low-density a-InGaZnO$_{4}$ (ρ = 5.53 g/cm³), O atom (neighbours Ga at 1.77 Å (which has 4 O), Zn at 1.91 Å (4 O), Zn at 1.94 Å (5 O)), defect-free, quenched sample 2, 1 eV broadening, energy scale calibrated to ZnO's measured peak | r²SCAN with half a core hole (remark: not checked against measurements; a learned potential made the glass) | σ$_{peak}$ of the O K-edge absorption (single peak) 1.27 Mb